Calculated properties

Crystal, Space group, Functional, Remark, Energy relative to the composition-weighted average of Fe3PtNi4 and Mn3PtNi4 in their C2/m forms [meV atom⁻¹]
MnFe5Pt2Ni8, "P1, #1", HSE06, doubtful: it includes the strain energy of another functional's geometry, 16.11